First-principles data

At the r²SCAN+rVV10 level, the Sn_n cluster (n = 4) adsorbed on a 1T-phase PtSe2 monolayer (most stable flat-lying geometry) shows a shortest Sn-Sn distance within the cluster of 2.90 Å, a shortest distance to a surface Se atom of 2.79 Å, a net Bader charge on the cluster of 0.76 e, a net Hirshfeld spin moment on the cluster of 0.3 μB and an adhesion energy against the free cluster frozen in this shape (positive if bound) of 1.56 eV.